{"compound": "orthorhombic Al3Au2IrTi2Hf", "space_group": "#38", "method": "DFT (r2SCAN)", "single-crystal elastic constant C11 [GPa]": 229, "single-crystal elastic constant C12 [GPa]": 126, "single-crystal elastic constant C13 [GPa]": 125, "single-crystal elastic constant C22 [GPa]": 231, "single-crystal elastic constant C23 [GPa]": 106, "single-crystal elastic constant C33 [GPa]": 223}
{"compound": "tetragonal Rh6ZrSc", "space_group": "#123", "method": "DFT (r2SCAN)", "single-crystal elastic constant C11 [GPa]": 381, "single-crystal elastic constant C12 [GPa]": 101, "single-crystal elastic constant C13 [GPa]": 171, "single-crystal elastic constant C33 [GPa]": 309, "single-crystal elastic constant C44 [GPa]": 140, "single-crystal elastic constant C66 [GPa]": 70.2}
{"compound": "triclinic C8H16CuN8Pt", "space_group": "#2", "method": "hybrid DFT (HSE06)", "theoretical energy gap [eV]": 3.94}
{"compound": "monoclinic CdK3B5O10", "space_group": "#14", "method": "DFT (r2SCAN)", "m_e*[001] [m_e]": 0.54, "m_e* (⊥ bc) [m_e]": 0.63, "m_e*[010] [m_e]": 0.65}
{"compound": "tetragonal Mn3Ta3C", "space_group": "#109", "method": "DFT (r2SCAN)", "ρλ along the worst axis [×10⁻¹⁶ Ω m²]": 71.7, "degree of transport spin polarisation [%]": 2}
{"compound": "tetragonal PtVHf2N", "space_group": "#123", "method": "DFT (r2SCAN)", "plasma frequency [eV]": 2.98, "rms band velocity at the Fermi level [×10⁵ m/s]": 5.80, "ρ_0 × λ [×10⁻¹⁶ Ω m²]": 36.0, "ħω_p,min [eV]": 1.29, "maximum plasma frequency [eV]": 3.54, "product of resistivity and electron mean free path along the most favourable axis [×10⁻¹⁶ Ω m²]": 26.5}
{"compound": "trigonal CrGaAg2O4", "space_group": "#164", "method": "r2SCAN+U", "average electron effective mass [m_e]": 0.56}
{"compound": "monoclinic C11H8O3", "space_group": "#15", "method": "r2SCAN+rVV10 shifted to the HSE06 gap", "zero-frequency electronic refractive index": 1.73, "electronic contribution to the dielectric constant": 3.01, "optical constant n at 589 nm": 1.78, "birefringence in the long-wavelength limit": 0.128, "birefringence (λ = 589 nm)": 0.170, "Abbe number": 21}
{"compound": "tetragonal Ga4Eu", "space_group": "#139", "method": "DFT (r2SCAN)", "V_zz(Eu) [×10²¹ V/m²]": 3.27, "electric field gradient asymmetry η at the europium nucleus": 0.00, "size of the Eu NMR quadrupolar coupling C_Q [MHz]": 71.4, "highest nuclear quadrupole resonance frequency of europium [MHz]": 21.4}
{"compound": "Lu2ZnSe4", "space_group": "Fd-3m", "method": "r2SCAN+rVV10", "theoretical minimum direct band gap [eV]": 0.61}
{"compound": "rhombohedral YTlCl6", "space_group": "#148", "method": "r2SCAN+rVV10", "hole effective mass m_h* in the (001) plane [m_e]": 5.7, "effective mass of holes in the c direction [m_e]": 2.6}
{"compound": "Li3InBr6", "space_group": "C2/c", "method": "r2SCAN+rVV10", "electron m* at 3° relative to [10−1] [m_e]": 0.63, "m_e*[010] [m_e]": 1.0, "effective electron mass at 28° to the a* axis [m_e]": 1.3}
{"compound": "monoclinic Bi2Te3", "space_group": "#12", "experiment": "Bi2Te3 (R-3m): refractive index 9.2, electronic permittivity 50 (along c)", "method": "r2SCAN+rVV10 shifted to the HSE06 gap", "zero-frequency electronic refractive index": 4.88, "electronic contribution to the dielectric constant": 23.8, "optical constant n at 589 nm": 5.69, "birefringence in the long-wavelength limit": 0.461, "birefringence (λ = 589 nm)": 3.371, "direct absorption onset at α = 1 μm⁻¹ [eV]": 0.89}
{"compound": "monoclinic Pd2Ni2TiHf2As4", "space_group": "#6", "method": "DFT (r2SCAN)", "Hf 5d orbital occupancy per atom": 3.1, "normalized first moment of the occupied Hf 5d projected density of states about E_F [eV]": -3.35, "Ti 3d orbital occupancy per atom": 2.9, "normalized first moment of the occupied Ti 3d projected density of states about E_F [eV]": -2.39, "Ni 3d orbital occupancy per atom": 8.9, "normalized first moment of the occupied Ni 3d projected density of states about E_F [eV]": -2.19}
{"compound": "rhombohedral SnScCo2O6", "space_group": "#146", "method": "r2SCAN+U shifted to the HSE06 gap", "ordinary refractive index at 589 nm": 2.23, "refractive index for 589 nm light polarised parallel to the c-axis": 2.19}
{"compound": "Zr7Bi2", "space_group": "P-62m", "method": "DFT (r2SCAN)", "G [GPa]": 37.7, "Young modulus [GPa]": 99.9, "Poisson coefficient": 0.32, "density ρ [g/cm3]": 8.20, "inverse volume compressibility [GPa]": 92.5, "A^U": 0.78}
{"compound": "Cs4AgAuBr2", "space_group": "I4/mmm", "method": "r2SCAN+rVV10", "hole effective mass m_h* in the (001) plane [m_e]": 0.48, "effective mass of holes in the c direction [m_e]": 2.5}
{"compound": "monoclinic AlMoW3", "space_group": "#12", "method": "DFT (r2SCAN)", "real relative permittivity (n² − k²) at 633 nm": 16, "imaginary part of the relative permittivity at 633 nm": 33}
{"compound": "cubic ordered Mg0.75Cd0.25Po", "space_group": "#215", "method": "r2SCAN+rVV10", "average electron effective mass [m_e]": 0.10}
{"compound": "orthorhombic Sn8CuLa4", "space_group": "#25", "system": "119Sn Mössbauer spectrum", "method": "DFT (r2SCAN)", "⟨δ⟩ relative to CaSnO3 or SnO2 [mm/s]": 2.13}
{"compound": "cubic RuFe2Ta", "space_group": "#216", "method": "DFT (r2SCAN)", "magnitude of the Ta spin magnetic moment with spin-orbit coupling [μB]": 0.29, "magnitude of the Ru spin magnetic moment with spin-orbit coupling [μB]": 0.57, "net spin moment μ_S from a spin-orbit calculation [μB per formula unit]": 4.97}
{"compound": "monoclinic InCdNaBr4", "space_group": "#11", "method": "r2SCAN+rVV10", "mean atoms-in-molecules (AIM) charge on Na [e]": 0.89, "mean atoms-in-molecules (AIM) charge on Cd [e]": 0.98, "mean atoms-in-molecules (AIM) charge on In [e]": 0.77, "mean atoms-in-molecules (AIM) charge on Br [e]": -0.66}
{"compound": "orthorhombic SnPbCd2Cs4", "space_group": "#38", "method": "DFT (r2SCAN)", "m_e* (DOS) [m_e]": 0.54, "effective density of states at the conduction band edge at 300 K [cm⁻³]": 9.9e+18, "energy separation to the next conduction band [eV]": 0.31, "m_h [m_e]": 1.4, "hole density-of-states effective mass [m_e]": 1.4, "effective valence band density of states (300 K) [cm⁻³]": 4.3e+19}
{"compound": "Cs2PaW3O12", "space_group": "R-3m", "method": "DFT (r2SCAN)", "Cs 5p orbital occupancy per atom": 6.0, "normalized first moment of the occupied Cs 5p projected density of states about E_F [eV]": -9.45, "Pa 6d orbital occupancy per atom": 1.6, "normalized first moment of the occupied Pa 6d projected density of states about E_F [eV]": -5.87, "Pa 5f orbital occupancy per atom": 1.5, "normalized first moment of the occupied Pa 5f projected density of states about E_F [eV]": -4.31}
{"compound": "tetragonal BiZr2Sc2Sb", "space_group": "#107", "method": "DFT (r2SCAN)", "volume [Å3/atom]": 23.7}
{"compound": "hexagonal ordered Nb2Ge0.5Si0.5C", "space_group": "#187", "method": "DFT (r2SCAN)", "ΔE_f [eV atom⁻¹]": -0.60}
{"compound": "rhombohedral Rh4Zr3Ca", "space_group": "#166", "method": "DFT (r2SCAN)", "orbital-resolved DOS at E_F for Ca 3d (eV⁻¹ per Ca atom)": 0.25, "orbital-resolved DOS at E_F for Zr 4d (eV⁻¹ per Zr atom)": 0.60, "orbital-resolved DOS at E_F for Rh 4d (eV⁻¹ per Rh atom)": 0.51}
{"compound": "orthorhombic MoMgTeO6", "space_group": "#18", "method": "r2SCAN+rVV10", "V_zz(Mg) [×10²¹ V/m²]": -0.91, "electric field gradient asymmetry η at the magnesium nucleus": 0.81, "size of the Mg NMR quadrupolar coupling C_Q [MHz]": 4.38, "highest nuclear quadrupole resonance frequency of magnesium [MHz]": 1.20, "V_zz(Mo) [×10²¹ V/m²]": -9.50, "electric field gradient asymmetry η at the molybdenum nucleus": 0.60}
{"compound": "monoclinic V3MgCu4KO13", "space_group": "#11", "method": "r2SCAN+U", "mean atoms-in-molecules (AIM) basin volume for K [Å^3]": 18.3, "mean atoms-in-molecules (AIM) basin volume for Cu [Å^3]": 9.7, "mean atoms-in-molecules (AIM) basin volume for Mg [Å^3]": 4.8, "mean atoms-in-molecules (AIM) basin volume for V [Å^3]": 7.4, "mean atoms-in-molecules (AIM) basin volume for O [Å^3]": 13.9}
{"compound": "triclinic AgCeH2Br8", "space_group": "#2", "method": "r2SCAN+rVV10 shifted to the HSE06 gap", "refractive index at 589 nm for light polarized at 5° to b": 1.84, "real part of the refractive index at 589 nm with the electric field 23° off the a axis": 2.25, "n (λ = 589 nm, E nearly ⊥ ab)": 2.29}
{"compound": "tetragonal Fe2LaGe2", "space_group": "#139", "method": "DFT (r2SCAN)", "mean atoms-in-molecules (AIM) basin volume for La [Å^3]": 21.2, "mean atoms-in-molecules (AIM) basin volume for Fe [Å^3]": 14.3, "mean atoms-in-molecules (AIM) basin volume for Ge [Å^3]": 20.9}
{"compound": "Cs4UO5", "space_group": "I4/m", "method": "DFT (r2SCAN)", "hole effective mass m_h* in the (001) plane [m_e]": 10, "effective mass of holes in the c direction [m_e]": 22}